orthorhombic Ba2Ac2O4IBr [#38]
functional: BEEF-vdW
effective mass of electrons: 0.39 m_0

K2CsOBr [P4/mmm]
functional: HSE
calculated lowest direct band-gap energy E_dir: 1.563 eV

rhombohedral PtNi2Ge4 [#166]
functional: r2SCAN+rVV10
ΔHf: -0.28 eV atom⁻¹

rhombohedral Au3TaSeTe3 [#160]
functional: GGA-PBEsol
elastic stiffness constant C13: 20.48 GPa
elastic stiffness constant C33: 56.64 GPa
elastic stiffness constant C44: 18.78 GPa
polycrystalline Poisson's ratio ν (Hill average): 0.268
polycrystalline longitudinal elastic wave velocity vl: 2.514 km s⁻¹
vt (polycrystal): 1.415 km s⁻¹

triclinic CoZnI3Br [#1]
functional: DFT-LDA
magnetic moment: 0.50 μB per atom

tetragonal YScV2O8 [#82], +0.75% biaxial strain in the (001) plane
functional: HSE
calculated band gap: 4.05 eV

orthorhombic Y2Pd2Ge [#71]
functional: MACE-MPA-0 (machine-learned potential)
volume: 21.0 A^3/atom

hexagonal La2Ni3Ge [#187], -0.5% biaxial strain in the (0001) plane
functional: HISS+SOC
DOS within ~0.2 eV of EF: 0.393 states/eV per atom
elastic strain energy: 0.469 meV per atom
avg. in-plane stress (+ = tension): -1.022 GPa

tetragonal SrGaAlS4 [#125]
functional: PET-MAD-S 1.6 (machine-learned potential)
B0: 39 GPa

tetragonal BaCa4Cd [#123], +1.5% biaxial strain in the (001) plane
functional: GGA-PBEsol
volume: 39.0 A^3/atom

monoclinic YSc3S6 [#8]
functional: rVV10
B0: 40 GPa

tetragonal AgHg2InTe4 [#121]
functional: PET-OMAD-S (machine-learned potential)
remark: without LO-TO splitting
highest Γ-point phonon frequency: 160 cm^-1

rhombohedral Ca2CdSeO6 [#148]
functional: B1WC
volume: 11.8 A^3/atom

trigonal Hg2Zn4S3Te3 [#156]
functional: GGA-PBEsol
B0: 55 GPa

triclinic TiAgF6 [#2], +0.5% biaxial strain in the (001) plane
functional: MACE-MPA-0 (machine-learned potential)
minimum optical phonon frequency ω_min at the Γ point (imaginary modes negative): 41.06 cm^-1

K2AuBi [Cmcm]
functional: r²SCAN
ΔHf: -0.52 eV atom⁻¹

orthorhombic LiGeNO [#59]
functional: RPA@r2SCAN
ΔHf: -1.14 eV atom⁻¹

orthorhombic TiPtGe [#62], on the lattice of TiNiGe
functional: HSE
calculated band gap: 0.00 eV

orthorhombic BaCuAs2 [#63], -1.5% biaxial strain in the (001) plane, other dimensions held
functional: HSE12
DOS within ~0.2 eV of EF: 0.202 states/eV per atom

rhombohedral MgLu2CoO6 [#148]
functional: HSE
largest atomic spin magnetic moment: 0.983 μB

cubic MgTiRhIn [#216]
functional: PET-OMat-S+D3(BJ) (machine-learned potential)
volume: 16.2 A^3/atom

cubic ordered Mg0.5Zn0.5Pt3 [#225]
functional: WC
remark: doubtful
DOS within ~0.2 eV of EF: 0.905 states/eV per atom

Nb2Ti2GeSi [P4mm]
functional: GGA-PBEsol
DOS within ~0.2 eV of EF: 0.646 states/eV per atom
Hill-averaged shear modulus GH: 82.14 GPa
E_VRH: 212.8 GPa
elastic stiffness constant C11: 236.3 GPa
elastic stiffness constant C12: 170.2 GPa
elastic stiffness constant C13: 100.4 GPa

cubic ScCo3B [#221]
functional: HSE
remark: doubtful
ΔHf: -0.30 eV atom⁻¹